Calculated properties

Within DFT (r2SCAN), Ir₂Sr₄Zn₃ (C2/m) is found to have a Bader partial charge averaged over Sr sites of 1.11 e, a Bader partial charge averaged over Ir sites of -1.65 e and a Bader partial charge averaged over Zn sites of -0.38 e.
Ir₂SrY₂ (I4/mmm) was studied in DFT (r2SCAN), where its Bader partial charge averaged over Sr sites equals 1.35 e, its Bader partial charge averaged over Y sites equals 1.46 e and its Bader partial charge averaged over Ir sites equals -2.13 e.